DFT results

[DFT-r2SCAN] Y3Fe2Co6Ni (space group C2/m), neutral Fe vacancy, 36-atom cell, from the pure elements: E_form = 1.12 eV
[DFT (LDA)] ordered Sr0.25Ca0.75Zn2 (space group Cm), neutral interstitial N (N_i), 36 atoms per supercell, pure elements as reference (remark: doubtful: it includes the strain energy of another functional's geometry): E_form = -1.23 eV
[DFT-PBEsol] Sr2CaPbS4 (space group P2/m), neutral Ca-on-Sr antisite (site 1 of 2), 32-atom cell, from the pure elements: E_form = -0.01 eV
[r²SCAN+rVV10] Bi8Ni3Y4 (space group P-4m2), neutral Ni interstitial (Ni_i), 30 atoms per supercell, pure elements as reference: E_form = 0.01 eV
[DFT-PBEsol] Al5PdRh4 (space group P4/mmm), neutral vacancy on the Rh sublattice (V_Rh) (site 1 of 2), 40 atoms per supercell, pure elements as reference: E_form = 2.26 eV
[DFT-r2SCAN] AgCr2S4 (space group I41/amd), neutral S-on-Cr antisite defect (S_Cr), 28 atoms per supercell, pure elements as reference: E_form = 3.88 eV
[DFT-r2SCAN] AlNb6W (space group Pm-3), neutral Al-on-W antisite defect (Al_W), 32 atoms per supercell, pure elements as reference: E_form = -1.13 eV
[PET-OMat-S (machine-learned potential)] B3V (space group C2/m), neutral vacancy on the vanadium sublattice (v_V), 24-atom supercell, V-rich conditions: E_form = 3.94 eV
[DFT (LDA)] CuScY (space group P31m), neutral vacancy on the Y sublattice (V_Y), 27 atoms per supercell, pure elements as reference (remark: doubtful: it includes the strain energy of another functional's geometry): E_form = 3.34 eV
[SOGGA11] Rh2SrZn2 (space group I4/mmm), neutral Zn-on-Rh antisite defect (Zn_Rh) (6-fold site), 30 atoms per supercell, pure elements as reference (remark: doubtful: it includes the strain energy of another functional's geometry): E_form = 0.00 eV
[PET-OMat-S (machine-learned potential)] Au7Ag3 (space group P-1), neutral Au vacancy (site 2 of 4), 30-atom cell, Ag-rich: E_form = 0.58 eV
[DFT-HSE06] InPtRh2 (space group I4/mmm), neutral vacancy on the In sublattice (V_In), 32 atoms per supercell, pure elements as reference (remark: doubtful: it includes the strain energy of another functional's geometry): E_form = 3.38 eV
[DFT-PBEsol] HfW2TiO8 (space group Imm2), neutral Hf-on-W antisite (site 1 of 2), 36-atom cell, from the pure elements: E_form = -4.76 eV
[DFT-PBEsol] Hf6In2Pt (space group P-62m), neutral vacancy on the Hf sublattice (V_Hf) (13-fold site), 27 atoms per supercell, pure elements as reference: E_form = 2.37 eV
[DFT-PBEsol] ordered In0.875Al0.125Sb (space group Amm2), neutral Al-on-In antisite defect (Al_In) (site 2 of 4), 32 atoms per supercell, pure elements as reference: E_form = -0.08 eV
[DFT-PBEsol] AsAuSr (space group P63/mmc), neutral vacancy on the Sr sublattice (V_Sr), 24 atoms per supercell, pure elements as reference (remark: doubtful): E_form = 3.88 eV
[WC] ordered CdS0.6Se0.4 (space group C2), neutral vacancy on the Cd sublattice (V_Cd) (site 1 of 3), 30 atoms per supercell, pure elements as reference (remark: doubtful: it includes the strain energy of another functional's geometry): E_form = 3.68 eV
[DFT-HSE06] IrNb2Ta (space group P42/mmc), neutral Ir-on-Ta antisite defect (Ir_Ta), 32 atoms per supercell, pure elements as reference (remark: doubtful: it includes the strain energy of another functional's geometry): E_form = 0.09 eV
[DFT-r2SCAN] MoIr2Co (space group Cmcm), neutral Ir-on-Mo antisite, 32-atom cell, from the pure elements (remark: doubtful: the cells may be in different spin or electronic states, so their differences needn't come from the stated change): E_form = 0.28 eV
[r²SCAN+rVV10] CoMo6Ti (space group C2/m), neutral vacancy on the Mo sublattice (V_Mo) (next to 3 Co, 10 Mo and 1 Ti), 24 atoms per supercell, pure elements as reference (remark: doubtful: it includes the strain energy of another functional's geometry): E_form = 2.94 eV
[DFT-PBEsol] ScPd7As2 (space group I4/mmm), neutral As vacancy, 30-atom cell, from the pure elements: E_form = 2.00 eV
[DFT-r2SCAN] In2ScZn (space group Cmcm), neutral vacancy on the Zn sublattice (V_Zn), 32 atoms per supercell, pure elements as reference: E_form = 0.64 eV
[DFT-r2SCAN] Te2Se, neutral Te vacancy (6-fold site) in a sheet, 48-atom cell, Se-rich: E_form = 0.63 eV
[DFT-r2SCAN] CuGe2La2Pd (space group P-6m2), neutral vacancy on the Cu sublattice (V_Cu), 24 atoms per supercell, pure elements as reference: E_form = 1.01 eV